DFT results

| Crystal | Symmetry | Case | Theory | Result |
|---|---|---|---|---|
| Cd2AsBr | P3m1 | neutral bromine vacancy defect, 36-atom supercell | DFT (PBE) | electronic DOS in a window of about ±0.4 eV centered on the Fermi energy 0.131 states/eV per atom |
| Pt5AgCu3Al3 | P2/m | - | DFT (PBE) | electronic DOS in a window of about ±0.4 eV centered on the Fermi energy 0.218 states/eV per atom |
| Na4MnN2S | P4/mmm | neutral sodium vacancy defect (10-fold site), 32-atom supercell | DFT (PBEsol) | electronic DOS in a window of about ±0.4 eV centered on the Fermi energy 0.426 states/eV per atom; DOS spin polarization near EF -0.36 %; maximum spin magnetic moment on a single atom 0.100 Bohr magnetons |
| B32 LiGa | - | neutral gallium antisite on the lithium site, 32-atom supercell | rev-vdW-DF2 | electronic DOS in a window of about ±0.4 eV centered on the Fermi energy 0.196 states/eV per atom |
| IrCoNiSi6 | Imm2 | neutral cobalt self-interstitial, 36-atom supercell | revPBE | electronic DOS in a window of about ±0.4 eV centered on the Fermi energy 0.245 states/eV per atom |
| CuAl7 | C2/m | neutral copper antisite on the aluminum site (site 2 of 4), 32-atom supercell | r2SCAN meta-GGA | electronic DOS in a window of about ±0.4 eV centered on the Fermi energy 0.356 states/eV per atom |
| CSi3 | R3m | Sb substituting for C, 1 in 7 | revTPSS | electronic DOS in a window of about ±0.4 eV centered on the Fermi energy 0.196 states/eV per atom |
| ReMoO6 | P4mm | niobium on the molybdenum site, substituted fraction x = 1/4 | r2SCAN meta-GGA | electronic DOS in a window of about ±0.4 eV centered on the Fermi energy 0.157 states/eV per atom |
| MgSc | C2/m | - | DFT-LDA | electronic DOS in a window of about ±0.4 eV centered on the Fermi energy 1.307 states/eV per atom |
| D03 triiron silicide | - | arsenic on the silicon site, substituted fraction x = 1/8 | DFT (PBEsol) | electronic DOS in a window of about ±0.4 eV centered on the Fermi energy 0.816 states/eV per atom; DOS spin polarization near EF 14.03 %; total spin magnetic moment of the cell 38.14 Bohr magnetons; maximum spin magnetic moment on a single atom 2.486 Bohr magnetons |
| NbWSe3Te | P3m1 | neutral oxygen at an interstitial site, 24-atom supercell | PBE+D3(BJ) | electronic DOS in a window of about ±0.4 eV centered on the Fermi energy 0.275 states/eV per atom |
| WAs2 | C2/m | neutral W vacancy, 36-atom cell | DFT (PBE) | electronic DOS in a window of about ±0.4 eV centered on the Fermi energy 0.402 states/eV per atom |
| ZrRu2 | P63/mmc | neutral ruthenium vacancy defect (site 2 of 2), 36-atom supercell | r2SCAN meta-GGA | electronic DOS in a window of about ±0.4 eV centered on the Fermi energy 0.942 states/eV per atom |
| Nb3Al5 | Pmmm | Ga substituting for Al (site 1 of 4), 1 in 20 | DFT (PBEsol) | electronic DOS in a window of about ±0.4 eV centered on the Fermi energy 0.523 states/eV per atom |
| ZrBr3 | P63/mcm | Ti substituting for Zr, 25% Ti | DFT-LDA | electronic DOS in a window of about ±0.4 eV centered on the Fermi energy 0.355 states/eV per atom; DOS spin polarization near EF 32.74 % |
| PtMn | P4/mmm | Co substituting for Mn, 1 in 16 | DFT (PBEsol) | electronic DOS in a window of about ±0.4 eV centered on the Fermi energy 0.661 states/eV per atom; DOS spin polarization near EF 13.35 %; total spin magnetic moment of the cell 1.686 Bohr magnetons; maximum spin magnetic moment on a single atom 3.441 Bohr magnetons |